compound  case  functional  remark  lattice thermal conductivity at 300 K with a boundary scattering length of 20 nm [W/m·K]  lattice thermal conductivity at 300 K with a boundary scattering length of 100 nm [W/m·K]  lattice thermal conductivity at 300 K with a boundary scattering length of 1000 nm [W/m·K]
beta-silicon carbide  silicon-site platinum (PtSi), charge state +2, free-carrier scattering neglected, defect concentration 1 × 10²⁰ cm⁻³  HSE06 (partly with r2SCAN force constants) + T-matrix and Boltzmann transport  the same calculation in r2SCAN missed its lab check on dopants that give free carriers; the defect's scattering is probably a little low; from a small supercell, whose images affect the defect strongly  30.8  67.6  104